compound  symmetry  system  method  remark  result
amorphous In-Zn oxide (In:Zn = 1:2)  -  O atom (bonded to 1 In and 3 Zn at 1.96 to 2.09 Å), defect-free, quenched sample 7  LAK on r2SCAN geometries  such values missed their lab check; a learned potential made the glass  quadrupole coupling C_Q of ¹⁷O -1.47 MHz
hydroxylated rutile SnO2(110) with terminal OH groups at 4.7 per nm² and bridging OH groups at 4.7 per nm²  -  C atom (in C2H8NOSn; bonded to 3 H and N; one of 2 alike) of the adsorbed product of the step (O)2Sn(NMe2)2* + H2O → (O)2Sn(NMe2)(OH)* + HNMe2 (earlier: Sn(NMe2)4 binds at O-H and loses NMe2 as HNMe2, then the grafted group loses NMe2 as HNMe2 to another O-H), adsorbed at a surface density of 0.78 × 10¹⁴ per cm²  PBEsol ΔSCF on r2SCAN+rVV10 geometries  its lab check passed, but had no case like this; one NMe2 had taken a further hydrogen beforehand, which the equation doesn't show; the product may have lower forms  core-level C 1s binding energy (from the vacuum level of the adsorbate-free surface, calibrated to one measured line) 291.16 eV
exchange reaction GeH2(CH3)2(g) + Al(CH3)3(g) → GeH(CH3)3(g) + AlH(CH3)2(g)  -  -  transition-state theory with Eckart tunneling on ωB97M-V//ωB97X-D3(BJ)  not checked against measurements  log10 of the reaction probability per collision (100 °C, high-pressure limit) -19.6; log10 of the reaction probability per collision (200 °C, high-pressure limit) -16.7; log10 of the reaction probability per collision (300 °C, high-pressure limit) -14.7; log10 of the reaction probability per collision (400 °C, high-pressure limit) -13.4
non-crystalline Ga-Zn oxide of metal composition Ga:Zn = 1:2  -  O atom (bonded to 1 Ga and 3 Zn; 3.57 Å from the defect) at interstitial H (charge -1; as a hydroxyl; nearest metals Ga at 2.3 Å, Zn at 2.4 Å, Ga at 2.6 Å, Ga at 2.7 Å and Zn at 2.8 Å)  r2SCAN  such values missed their lab check; a learned potential made the glass; it may ionize in a larger cell; metals trap two of the electrons, and in HSE06 such forms are almost never as stable as charge +1  quadrupole coupling C_Q of ¹⁷O -2.42 MHz; field-gradient asymmetry η 0.17
wurtzite GaN  P63mc  Li on Ga's site next to interstitial H, charge 0, spin 1/2, about Cs symmetry, nucleus: N with 4 Ga at 1.94 to 1.96 Å, 3.0 Å from the atom with the most spin, mean of 2 alike  r2SCAN on HSE06 geometries  -  quadrupole coupling eQVzz/h of ¹⁴N 0.29 MHz; net spin on the atom (in its Voronoi cell) 0.056 electrons
cubic InP  #216  nitrogen-vacancy pair (N_P–v_P), charge 0, spin 1/2, about C1 symmetry, nucleus: P with 4 In at 2.54 to 2.64 Å, 2.64 Å from the atom with the most spin, mean of 2 alike  HSE06  this charge is never the stable one; the isotropic part lacks core polarization  isotropic ³¹P hyperfine coupling a 176 MHz; axial ³¹P hyperfine coupling b (A∥ = a + 2b) 20.1 MHz
polar orthorhombic (Pca21) HfO2 with Y on 6.25% of the cation sites and P on 6.25% of the cation sites  -  stress-free, one quasi-random Hf28Y2P2O64 cell  PBEsol  not checked against measurements  mean optical permittivity 4.90
RhSi  #62  cobalt interstitial  r2SCAN  not checked against measurements  solution energy (against bulk Co) 1.75 eV
bare Ni(111)  -  ordered monolayer of the phosphonic acid C18H39O3P (R-PO(OH)2 → RPO3* + H2, R = octadecyl), 3.85 molecules per nm², 1 per cell  r2SCAN+rVV10 on rev-vdW-DF2 geometries  not checked against measurements  reaction energy per molecule (from the uncoated surface and the gas, negative if favourable) -2.30 eV; work function of the uncoated surface 5.01 eV
TiN(100), initially bare, with N swapped for 2 O at 11.2 nm⁻²  -  recoil ejection of TiO from the surface, TiO with its shared ligands kicked outward normal to the surface, its Ti bonded to 4 surface O atoms and its O atoms making 2 bonds to surface Ti, Ti 0.44 Å under the uppermost atom, 0.71 nm², 0 K, one run at 11.08 eV recoil  r2SCAN molecular dynamics  -  force pulling the TiO back (at 111.62 fs) 0.68 eV/Å; force pulling the TiO back (at 148.1 fs) 0.28 eV/Å; force pulling the TiO back (at 190.21 fs) 0.15 eV/Å
vacuum-separated ZrO2 (-111) slab containing 6 cation layers and constructed from the monoclinic structure (space group P21/c)  -  with 2 H2O taken up on each face, doped with 2 N for O and 1 O vacancy per 44 Å² cell, dopants in the outermost cation layer  one-shot HSE06 on r2SCAN+rVV10 orbitals and geometries  the same calculation in r2SCAN+rVV10 missed its lab check  segregation energy from the film's middle (negative if favorable) -1.906 eV per N
ordered Hf0.5Zr0.5O2  #7  nitrogen-scandium pair (N_O–Sc_Hf), polar orthorhombic phase, Hf and Zr in alternate (001) planes, charge +1, spin 1/2, on the O site with 2 Hf and 1 Zr at a mean 2.11 Å, about C1 symmetry, nucleus: Hf with 7 O at 2.08 to 2.29 Å, 3.1 Å from the atom with the most spin  HSE06  the isotropic part lacks core polarization  principal ¹⁷⁷Hf hyperfine value (smallest in size) 23.1 MHz; principal ¹⁷⁷Hf hyperfine value (middle in size) 23.2 MHz; principal ¹⁷⁷Hf hyperfine value (largest in size) 30.4 MHz
Ta2AlC  #194  one N atom captured by the Ta monovacancy, N coordination: 3 Al + 1 Ta, incl. E_f of the Ta vacancy, μ_N from N2(g), μ_Ta from elemental Ta  r2SCAN+rVV10 on rescaled r2SCAN geometries  not checked against measurements; a site further from the vacancy may bind it more  solution energy (without zero-point energy) 2.46 eV; solution energy (with zero-point energy from r2SCAN) 2.50 eV
a single Mo adatom on Al(111) with Pd in a quarter of its top layer  -  -  r2SCAN+rVV10  the adatom is partly embedded, or the surface buckles under it; functionals disagree on its spin; the added element's arrangement is assumed  energy change on exchange with a surface atom -1.958 eV
amorphous multicomponent oxide with In, Ga and Zn cations in a mole ratio of 1:4:1  -  O atom (bonded to 1 In and 2 Ga; 2.95 Å from the defect) at an O vacancy holding one H (charge -1; as H on metal; the missing O was bonded to 1 In, 2 Ga and 1 Zn; nearest metals Ga at 1.7 Å, Zn at 2.1 Å, In at 2.3 Å, Ga at 2.6 Å and Ga at 3.4 Å)  r2SCAN  such values missed their lab check; a learned potential made the glass; metals trap two of the electrons, and in HSE06 such forms are almost never as stable as charge +1; includes a lasting rearrangement of the glass  quadrupole coupling C_Q of ¹⁷O 6.14 MHz; field-gradient asymmetry η 0.48
beta-Ga2O3  -  calcium-indium pair (Ca_Ga–In_Ga), charge 0, spin 1/2, on the Ga site with 6 O at a mean 2.00 Å and the Ga site with 6 O at a mean 2.00 Å, about C1 symmetry, nucleus: O with 3 Ga at 1.86 to 1.95 Å, 2.76 Å from the atom with the most spin  r2SCAN on HSE06 geometries  in a test radical the isotropic part was over 25% off the all-electron value  isotropic ¹⁷O hyperfine coupling a -9.70 MHz; axial ¹⁷O hyperfine coupling b (A∥ = a + 2b) -10.1 MHz
bulk BaF2  Fm-3m  etch reaction BaF2(s) + HCOOH(g) → BaF(HCOO)(g) + HF(g)  ωB97M-V//r2SCAN+rVV10  only r2SCAN+rVV10 has a lab check's verdict  overall reaction energy per atom removed 3.84 eV
low-cristobalite SiO2(101) (single-silanol coverage: 4.9 nm⁻²)  -  band of the symmetric Si-C stretch of CH3 bonded to Si (one mode per cell) at the reacting site after the step O-H* + SiMe3(NEt2) → O-SiMe2(NEt2)* + CH4, in-plane cell area of 1.6 nm²  r2SCAN+rVV10  the product may have lower forms  mean length of the stretching bonds 1.854 Å; Cartesian force constant between the bond's two atoms (along the bond) 15.6 eV/Å²
W-site Nb in amorphous W50Si20N30  -  site average  PBEsol on r2SCAN geometries  not checked against measurements; a learned potential made the glass; some hops don't start from their lowest state; sites were chosen for an easy hop of the host's atom  binding energy to a neighbouring W vacancy (positive if they attract) 0.20 eV; barrier to hop into a neighbouring W vacancy 1.01 eV; activation energy of the vacancy hop relative to W's own (barrier difference less binding) -0.52 eV
α-Al2O3  -  vanadium substitutional on aluminum, charge state 0, 2 unpaired spins, defect concentration 1e20 cm⁻³  HSE06 (partly with r2SCAN force constants) + T-matrix and Boltzmann transport  the same calculation in r2SCAN missed its lab check; leaves out scattering by the defect's spin or reorientation  lattice thermal conductivity at 300 K (perpendicular to c) 34.2 W/(m K); lattice thermal conductivity at 300 K (along c) 35.3 W/(m K)
Si2CN4  Aea2  Na on Si's site  G₀W₀@r2SCAN + r2SCAN relaxation energies  the host's gap may be too narrow; not converged with the cell's size; not checked against measurements  transition level above valence band (0/-1) 2.17 eV; transition level above valence band (-1/-2) 3.58 eV
wurtzite ZnO  -  ruthenium substitutional on zinc, charge 0, spin 2, about Cs symmetry, nucleus: O with 3 Zn at 1.95 to 1.96 Å and 1 Ru at 2.19 Å, 2.19 Å from the atom with the most spin, mean of 2 alike  HSE06  -  net p spin on the atom (in its PAW sphere) 0.083 electrons
second intermediate in the aqueous cleavage of the Si-N bond of Si(OSiH3)(NH2)2-NHSiH3 (a cluster model of silicon oxynitride) by H3PO4 with H3O⁺  -  3 further explicit waters, etchant at 1 mol/L, its parts already together, associative path; at this point: adduct  B3LYP-D4/C-PCM  -  Si-N distance (bond to the leaving group) 1.767 Å
polar orthorhombic (Pca21) ZrO2 with Nd on 6.25% of the cation sites and compensating vacancies on 1.56% of the O sites  -  biaxially strained (-2%) (001) film, one Zr30Nd2O63 special quasi-random supercell, monodomain state, direction 1 the long axis and direction 3 the polar axis, with P measured from fluorite  LDA  not checked against measurements  piezoelectric constant d33,f of a clamped film (along its normal) -4.08 pm/V
polar orthorhombic HfO2  #29  magnesium-silicon pair (Mg_Hf–Si_Hf), charge -3, spin 1/2, about C1 symmetry, nucleus: O with 1 Si at 1.67 Å, 1 Mg at 2.11 Å and 1 Hf at 2.14 Å, 1.67 Å from the atom with the most spin  PBEsol on HSE06 geometries  the electron may be partly the host's own  isotropic ¹⁷O hyperfine coupling a -40.0 MHz; axial ¹⁷O hyperfine coupling b (A∥ = a + 2b) -9.43 MHz; net spin on the atom (in its Voronoi cell) 0.057 electrons
R-type (parallel) bilayer GaS sliding from the AbbA BccB state to the AbbA CaaC state  -  compressed along the stacking direction at 1 GPa, stacking written bottom first, anions in caps  r2SCAN+rVV10  not checked against measurements  lattice constant (fixed at the lone layer's) 3.576 Å; change in the electrostatic potential step (vacuum above minus below) 31.0 mV; switchable 2D polarization (half the magnitude of the change in the vertical dipole per area) 0.137 pC/m; sliding barrier 20.61 meV per unit cell; sliding barrier per area 1.861 meV/Å²; 2D elastic constant C11 of one layer 97.3 N/m
the reaction 5 Ni(dmap)2(g) + 3 AlI3(g) → Ni5Al3(s) + 5 Hdmap(g) + 5 CH3N(CH3)CH2C(CH3)O(g) + 9/2 I2(g)  -  Hdmap: 1-dimethylamino-2-propanol, dmap: 1-dimethylamino-2-propoxide  optB88-vdW//rev-vdW-DF2  this method missed its lab check, putting depositions too far uphill  electronic reaction energy 5.43 eV; reaction free energy with each gas at 1 bar (200 °C) -1.48 eV; reaction free energy with each gas at 1 bar (300 °C) -2.82 eV; reaction free energy with each gas at 1 bar (400 °C) -4.15 eV
regular As-As bond with added NH near the interface of Al2O3 on As-terminated GaAs(001)  -  1.0 Å deep in GaAs, interface 1, top As-terminated GaAs(001)/Al2O3 interface  r2SCAN  one site in one model; a lower structure may be missing; the passivant doesn't stay bonded at the defect; includes a wider rearrangement of the stack; the same calculation in HSE06 missed its lab check  transition level above valence band of GaAs (-1/-2) 0.10 eV
shorted MIM capacitor with a wurtzite Al0.67Sc0.33N(0001) dielectric and W(110) electrodes  -  8 cation planes thick, ordered alloy with zigzag chains of the rarer cation, bcc W strained to fit the film, abrupt single-domain model, with 1 N added for each outermost cation at its top interface, polarized toward the top interface  HSE06 band edges on the r2SCAN+rVV10 line-up  this method missed its lab check  electron barrier (interface that the polarization points away from) 1.36 eV; electron barrier (interface that the polarization points toward) 2.27 eV; hole barrier (interface that the polarization points away from) 2.94 eV; hole barrier (interface that the polarization points toward) 2.04 eV
non-crystalline In-Zn oxide of metal composition In:Zn = 1:1  -  nearest metal to an H on metal at an O vacancy holding two H (charge +2)  LAK ΔSCF on r2SCAN geometries  not checked against measurements; a learned potential made the glass; without the cell's charged background, about 0.2 eV higher per unit of positive charge; some sites include a lasting rearrangement of the glass  core-level In 3d binding-energy shift (relative to its element's mean in the defect-free film, mean over 4 sites where that is In) 0.24 eV; core-level In 3d binding-energy shift (relative to its element's mean in the defect-free film, lowest of 4 sites where that is In) 0.01 eV; core-level In 3d binding-energy shift (relative to its element's mean in the defect-free film, highest of 4 sites where that is In) 0.47 eV
reaction Al(Me-amd)Cl2* → Al(Me-amd)Cl* + Cl* on Al-terminated Ni2Al3(10-11)  -  Me-amd: N,N'-dimethylacetamidinate  harmonic transition-state theory on optB88-vdW//rev-vdW-DF2  the same calculation in rev-vdW-DF2 missed its lab check on barriers; the barrier may be far too high, as the path may not begin at the reactant's lowest pose  log10 of the forward rate constant in s⁻¹ (200 °C) 7.9; log10 of the forward rate constant in s⁻¹ (300 °C) 9.0; log10 of the forward rate constant in s⁻¹ (400 °C) 9.8; log10 of the backward rate constant in s⁻¹ (300 °C, per site at unit coverages) 5.0; log10 of the reaction probability per collision from the gas (300 °C) 0.0
H-covered Si(001)-2×1 with rebonded SB steps  -  reaction SiH3(g) + H* → SiH4(g) (abstraction by a radical) at a surface Si atom that is rebonded to a step, A = 4.73 nm² per surface cell  RPBE//r2SCAN+rVV10  not checked against measurements  reaction energy (from the separated reactants to the separated products) -0.52 eV; reaction energy (from the separated reactants to the adsorbed products, before desorption) -0.36 eV; desorption energy of the gaseous product -0.17 eV